r²SCAN run on rhombohedral strontium hafnium oxide SrHfO3 (No. 148), (0001)-plane biaxial strain: +1% finished: energy difference ΔE with respect to the unstrained lattice = 2.791 meV per atom, mean in-plane stress σ_∥ (positive = tensile) = 2.997 GPa
r²SCAN run on SrCuAs (P63/mmc) (remark: doubtful: the gap is so narrow that the bands may be crossed or inverted) finished: computed min. direct gap = 0.587 eV
HSEsol run on rhombohedral Mg1 O3 Si1 (No. 155) finished: computed min. direct gap = 7.321 eV; vs experiment: Mg1 O3 Si1 (enstatite, Pbca): band gap 8.8 eV (300 K, normal-incidence specular reflectance)
HSE run on monoclinic intermetallic ScRhAu4 (No. 12) finished: computed energy band gap = 0.0 eV
r2SCAN+rVV10 run on rhombohedral Al3 B2 P5 (No. 160) finished: hole effective mass m_h* harmonically averaged over directions = 0.348 m0
rVV10 run on monoclinic In1 Sb1 Se2 Te1 (No. 8) finished: volume = 29 A^3/atom
GGA-PBEsol run on orthorhombic intermetallic LaPd4Zn (No. 65), (100)-plane biaxial strain: -3% finished: lowest q = 0 optical phonon frequency ν_opt (minus sign if imaginary) = 55.68 cm-1
PET-OMAD-S+D3(BJ) (machine-learned potential) run on trigonal In2 Mg2 Se3 Te2 (No. 164) (remark: without LO-TO splitting) finished: highest optical phonon frequency at Γ = 292 cm-1
GGA-PBEsol run on trigonal ordered HgS0.375Se0.125Te0.5 (No. 156) finished: formation energy = -0.1 eV atom⁻¹
r²SCAN run on TiFe4S4 (I4/m) (remark: doubtful) finished: magnetic moment per atom = 1.4 μ_B/atom
HISS run on Y4As3S (Cmmm) finished: volume = 24 A^3/atom
r2SCAN+D3(BJ)-ATM run on monoclinic K1 La1 Rb1 Te4 Y1 (No. 10) finished: formation energy = -1.7 eV atom⁻¹
r2SCAN+rVV10 run on monoclinic Cd3 Hg3 S2 Se2 Te2 (No. 8) finished: volume = 29 A^3/atom
GGA-PBEsol run on rhombohedral intermetallic Ti3Bi2 (No. 166) finished: volume = 21 A^3/atom
LDA run on orthorhombic ordered YNaSTe0.5Se0.5 (No. 38) finished: volume = 24 A^3/atom
AM05 run on rhombohedral ordered Mg0.75Zn0.25O (No. 166), uniaxial [1-100] strain of +0.8% finished: computed min. direct gap = 3.379 eV
GGA-PBEsol run on Sn2Ge3Se2Te2S (Cm) (remark: doubtful: the cell and its end members may not have kept one structure) finished: mixing energy relative to Sn2Ge3Se2Te3 and Sn2Ge3Se2S3 in the Cm structure = 21.79 meV per atom
PET-OMat-S (machine-learned potential) run on monoclinic intermetallic Sr2Ag3In (No. 8) finished: lowest q = 0 optical phonon frequency ν_opt (minus sign if imaginary) = 52.49 cm-1
GGA-PBEsol run on cubic intermetallic MgPd2 (No. 227) finished: formation energy = -0.4 eV atom⁻¹
WC run on rhombohedral Ge1 La2 Mg1 O6 (No. 148), uniaxial [11-20] strain of +3% finished: computed energy band gap = 4.1 eV
PET-OMat-S (machine-learned potential) run on orthorhombic intermetallic Hf2ZrTa3Ti6 (No. 65) finished: bulk elastic modulus = 109 GPa
rigid-ion Morse (force field) run on Ba2TiZrO6 (Amm2) (remark: doubtful) finished: volume = 14 A^3/atom
r²SCAN run on rock-salt CaO (Fm-3m) finished: calculated density = 3.348 g/cm³, ⟨d_NN⟩ = 2.405 Å, a = 4.809 Å, average distance from Ca to its 6 nearest neighbors = 2.405 Å; vs experiment: density 3300 kg/m³ (cubic, 293 K), a = 4.807 Å (lime, rock-salt)
r²SCAN run on trigonal ordered TaMo0.5W0.5C (No. 156) finished: phonon-limited in-plane resistivity ρ_ab at room temperature = 17.67 μΩ cm, phonon contribution to the c-axis resistivity at room temperature = 15.79 μΩ cm, electron-phonon interaction constant lambda = 0.450, electron MFP at room temperature = 7.011 nm